Simulation summary

ordered Hf₀.₅Zr₀.₅SiC₂ (P3m1), +4.5% biaxial strain in the (0001) plane by ωB97X -> E_onset (α = 10 μm⁻¹) 6.404 eV, reflectance at 589 nm 17.97 %, 589 nm refractive index 2.472, optical extinction coefficient at a wavelength of 589 nm 0.000, 193 nm refractive index 3.892, optical extinction coefficient at a wavelength of 193 nm 0.170
ordered MgPbSTe₀.₅Se₀.₅ (Pm) by DFT-r2SCAN -> E_onset (α = 10 μm⁻¹) 2.428 eV, reflectance at 589 nm 27.09 %, 589 nm refractive index 3.171, 193 nm refractive index 1.654, optical extinction coefficient at a wavelength of 193 nm 1.569
Cs₂PdMgBr₆ (I4/mmm) by DFT-HSE06 -> E_onset (α = 10 μm⁻¹) 2.899 eV, reflectance at 589 nm 12.02 %, 589 nm refractive index 2.061, optical extinction coefficient at a wavelength of 589 nm 0.002, 193 nm refractive index 1.942, optical extinction coefficient at a wavelength of 193 nm 0.212
CuGaO2 (Pna21) by mBEEF -> E_onset (α = 10 μm⁻¹) 2.286 eV, reflectance at 589 nm 15.83 %, 589 nm refractive index 2.223, optical extinction coefficient at a wavelength of 589 nm 0.420, 193 nm refractive index 1.855, optical extinction coefficient at a wavelength of 193 nm 0.697